Compound; Symmetry; Method; Remark; net spin moment [μB per atom]
YAlAs2; Amm2; r2SCAN+rVV10; -; 0.0
Hf2O5Ti; P-1, No. 2; r2SCAN+U; -; 0.0
Ge2Sc3; Pnma, No. 62; DFT-r2SCAN; the magnetic order is undecided; 0.2
Cs2HgO4Sn; I-4, No. 82; r2SCAN+rVV10; -; 0.0
Al9Fe2; P21/c, No. 14; DFT-r2SCAN; the magnetic order is undecided; 0.1
Al8BC6N; P3m1, No. 156; r2SCAN+rVV10; -; 0.0
Co8HfMn3Si4; Pm-3m, No. 221; DFT-r2SCAN; -; 1.1
BaCo2GeO6; Cmcm, No. 63; r2SCAN+U; -; 0.0